First-principles data

ZnSn3O4 (#25), neutral Zn antisite on the Sn site (site 2 of 2), cell size N_atoms = 32 by PBE+D3(BJ) -> calculated widest gap near the Fermi level 0.915 eV, calculated gap between filled and empty levels 0.915 eV
InAlO3(10-10) (#194), 11.3 Å thin film by DFT-PBEsol -> electron affinity 4.3 eV
β-brass (CuZn) (Pm-3m), (110) surface, 6.3 Å film by PET-OMAD-S (machine-learned potential) -> surface energy 1.3 J/m²
Al3NPAs (#156) by DFT-r2SCAN -> volume 18 Å³ per atom
Al2Zr5C3 (#12), neutral C vacancy (site 1 of 2), cell size N_atoms = 30 by DFT-r2SCAN -> density of states within about 0.4 eV of the Fermi level 0.380 states/eV per atom
In3AsP2 (P4mm), (110) surface, 11.3 Å film by DFT-PBE -> work function 4.2 eV
WMoO6 (Pm), sheet, 1 layer by rVV10 -> calculated smallest direct gap 2.197 eV
CuPt-ordered GaInSb2 by WC (remark: doubtful: it includes the strain energy of another functional's geometry) -> formation energy -0.1 eV per atom